Simulation summary

Crystal, Method, Remark, "E_ads (vs. isolated atom, negative = bound) [eV]"
a single Mo adatom on Co(0001) with Sn in a quarter of its top layer, r2SCAN+rVV10, "this method missed its lab check on metal adatoms; the adatom is metastable, as it's lower once it enters or rearranges the surface; the added element's arrangement is assumed", -3.517
a single Mo adatom on Cu(100) with Ni in a quarter of its top layer, RPBE, the same calculation in r2SCAN+rVV10 missed its lab check on metal adatoms; functionals disagree on its spin; the added element's arrangement is assumed, -2.556
single Mo adatom on Ru(0001) with 0.25 ML Cr substituted into the top layer, r2SCAN+rVV10, this method missed its lab check on metal adatoms; the added element's arrangement is assumed, -5.155
single Co adatom on 1 ML pseudomorphic W/Ta(110), RPBE, the same calculation in r2SCAN+rVV10 missed its lab check on metal adatoms; the added element's arrangement is assumed, -4.074